Simulation summary

Within DFT-PBEsol, CdMg2ZnS2Se2 (Cmm2) is found to have a mass density of 3.902 g/cm3, an average nearest-neighbor distance of 2.426 angstrom, a lattice parameter a of 8.143 angstrom, a b-axis lattice constant of 8.192 angstrom, a unit-cell edge length c of 5.723 angstrom and a mean bond length at the Zn site for 4-fold coordination of 2.402 angstrom.
Within DFT-PBEsol, O3 Sc1 Y1 (R32) is found to have a mass density of 4.699 g/cm3, an average nearest-neighbor distance of 2.141 angstrom, a lattice parameter a of 5.549 angstrom, a unit-cell edge length c of 14.46 angstrom and a mean bond length at the Y site for 6-fold coordination of 2.264 angstrom. Experiment gives O3 Sc1 Y1 (perovskite, Pnma) a density of 4.931 g/cm³ (from unit-cell volume).
Hf4As2O4BrCl (P1) was studied in DFT-PBE, where its mass density equals 8.758 g/cm3, its average nearest-neighbor distance equals 2.257 angstrom, its lattice parameter a equals 5.731 angstrom, its b-axis lattice constant equals 5.780 angstrom, its unit-cell edge length c equals 5.978 angstrom and its mean bond length at the Cl site for 3-fold coordination equals 2.729 angstrom.
Ba1 Ca1 O6 Sn2 (I-42m) was studied in DFT-PBEsol, where its mass density equals 6.385 g/cm3, its lattice parameter a equals 5.673 angstrom and its mean bond length at the Sn site for 6-fold coordination equals 2.064 angstrom.
Within DFT-PBEsol, CaMg2P2O8 (R3m) is found to have a mass density of 3.439 g/cm3, an average nearest-neighbor distance of 1.668 angstrom, a lattice parameter a of 5.199 angstrom, a unit-cell edge length c of 17.24 angstrom, a mean bond length at the Ca site for 6-fold coordination of 2.391 angstrom and a mean bond length at the Mg site for 6-fold coordination of 2.310 angstrom.
Within DFT-PBE, Al1 Ga1 In2 S5 Se1 (P1) is found to have a mass density of 4.472 g/cm3, an average nearest-neighbor distance of 2.472 angstrom, a lattice parameter a of 6.438 angstrom, a b-axis lattice constant of 6.446 angstrom, a unit-cell edge length c of 6.872 angstrom and a mean bond length at the Se site for 4-fold coordination of 2.659 angstrom.
Mg2Y3Lu (C2) was studied in DFT-PBEsol, where its mass density equals 4.901 g/cm3, its average nearest-neighbor distance equals 3.340 angstrom, its lattice parameter a equals 10.15 angstrom, its b-axis lattice constant equals 5.882 angstrom, its unit-cell edge length c equals 6.503 angstrom and its β (conventional cell) equals 121.2 °.
NiRu3GeSi (Pmn21) was studied in DFT-PBEsol, where its mass density equals 10.07 g/cm3, its average nearest-neighbor distance equals 2.411 angstrom, its lattice parameter a equals 4.036 angstrom, its b-axis lattice constant equals 5.135 angstrom, its unit-cell edge length c equals 7.364 angstrom and its mean bond length at the Ni site for 13-fold coordination equals 2.678 angstrom.
Within DFT-r2SCAN, Cd2 Mg1 O4 Zn1 (Amm2) is found to have a mass density of 5.361 g/cm3, an average nearest-neighbor distance of 2.018 angstrom, a lattice parameter a of 3.398 angstrom, a b-axis lattice constant of 8.724 angstrom, a unit-cell edge length c of 7.911 angstrom and a mean bond length at the Zn site for 4-fold coordination of 1.986 angstrom.
Within DFT-PBEsol, Ba1 Nb1 O6 Sr1 Ti1 (F-43m) is found to have a mass density of 6.014 g/cm3, an average nearest-neighbor distance of 2.159 angstrom, a lattice parameter a of 7.989 angstrom, a mean bond length at the Sr site for 12-fold coordination of 2.825 angstrom and a mean bond length at the Ba site for 12-fold coordination of 2.825 angstrom.
Al6 Co2 Cu1 Ni2 Pt1 (Pmm2) was studied in DFT-PBEsol, where its mass density equals 7.410 g/cm3, its average nearest-neighbor distance equals 2.483 angstrom, its lattice parameter a equals 2.945 angstrom, its b-axis lattice constant equals 4.081 angstrom, its unit-cell edge length c equals 12.23 angstrom and its mean bond length at the Ni site for 8-fold coordination equals 2.522 angstrom.
Within DFT-PBE, Hg2 S3 Zn1 (Imm2) is found to have a mass density of 6.384 g/cm3, an average nearest-neighbor distance of 2.438 angstrom, a lattice parameter a of 4.081 angstrom, a b-axis lattice constant of 12.29 angstrom, a unit-cell edge length c of 5.836 angstrom and a mean bond length at the S site for 4-fold coordination of 2.516 angstrom.
Ge7 Si1 (P-43m) was studied in DFT-PBEsol, where its mass density equals 4.932 g/cm3, its average nearest-neighbor distance equals 2.434 angstrom, its lattice parameter a equals 5.653 angstrom, its mean bond length at the Si site for 4-fold coordination equals 2.420 angstrom and its mean bond length at the Ge site for 4-fold coordination equals 2.452 angstrom.
C3 Ge1 Pb2 Si1 Sn1 (Pmm2) was studied in DFT-r2SCAN, where its mass density equals 7.606 g/cm3, its average nearest-neighbor distance equals 2.144 angstrom, its lattice parameter a equals 3.756 angstrom, its b-axis lattice constant equals 7.261 angstrom, its unit-cell edge length c equals 5.363 angstrom and its mean bond length at the Si site for 2-fold coordination equals 1.938 angstrom.
As4 Au1 Ba4 Li1 Pt2 (Imm2) was studied in DFT-PBEsol, where its mass density equals 7.780 g/cm3, its average nearest-neighbor distance equals 2.804 angstrom, its lattice parameter a equals 4.379 angstrom, its b-axis lattice constant equals 18.54 angstrom, its unit-cell edge length c equals 7.587 angstrom and its mean bond length at the Au site for 3-fold coordination equals 2.565 angstrom.
Within DFT-r2SCAN, Bi4SeS3I4 (Pm) is found to have a mass density of 6.293 g/cm3, an average nearest-neighbor distance of 2.819 angstrom, a lattice parameter a of 8.836 angstrom, a b-axis lattice constant of 4.212 angstrom, a unit-cell edge length c of 10.77 angstrom and a β (conventional cell) of 90.55 °.